{"compound": "Y2MnFeO6", "space_group": "P21/c", "method": "r2SCAN+U and HSE06", "highest polar longitudinal frequency [cm-1]": 707}
{"compound": "BaCuAs", "space_group": "#187", "method": "HSE06 + SOC", "undoped Seebeck coefficient (600 K) [μV/K]": 282, "undoped Seebeck coefficient (900 K) [μV/K]": 189}
{"compound": "Pb2Te3", "space_group": "#15", "system": "holes", "method": "HSE06 + SOC", "Seebeck coefficient at 900 K (doping 1e+18 per cm³) [μV/K]": 3, "Seebeck coefficient at 900 K (doping 1e+19 per cm³) [μV/K]": 162, "Seebeck coefficient at 900 K (doping 1e+20 per cm³) [μV/K]": 261, "Seebeck coefficient at 900 K (doping 1e+21 per cm³) [μV/K]": 97}
{"compound": "Ag3CrO4F", "space_group": "P-43m", "system": "holes", "method": "r2SCAN + SOC", "remark": "The undoped crystal's own electrons and holes change the coefficient by 10 μV/K or more up to 10¹⁸ per cm³ at 900 K, and the second set's often at heavier doping and lower temperature too. Those values hang on the gap, and on giving electrons and holes the same relaxation time. r2SCAN usually makes a gap too narrow. HSE06 gives these bands a gap of 2.45 eV", "highest power factor over relaxation time (300 K) [×10¹⁰ W/(m K² s)]": 15, "highest power factor over relaxation time (600 K) [×10¹⁰ W/(m K² s)]": 32, "highest power factor over relaxation time (900 K) [×10¹⁰ W/(m K² s)]": 42}
{"compound": "Zr2FePdBi2", "space_group": "#122", "system": "600 K", "method": "r²SCAN", "median free path (heat carriers) [nm]": 29, "median speed (heat carriers) [km/s]": 2.2, "median lifetime (heat carriers) [ps]": 11}
{"compound": "LaB2O4Cl", "space_group": "#2", "method": "r²SCAN", "rms displacement along one axis at 0 K (La) [Å]": 0.034, "rms displacement along one axis at 0 K (B) [Å]": 0.054, "rms displacement along one axis at 0 K (O) [Å]": 0.059, "rms displacement along one axis at 0 K (Cl) [Å]": 0.060}
{"compound": "SrCaMo2O8", "space_group": "#119", "method": "r²SCAN", "static dielectric constant": 8}
{"compound": "GaRuF6", "space_group": "#148", "system": "600 K", "method": "r²SCAN", "cubic forces at classical thermal displacements percent of harmonic": 26, "four phonon percent of heat carrying phonons scattering": 13, "tunnelling percent of conductivity": 10}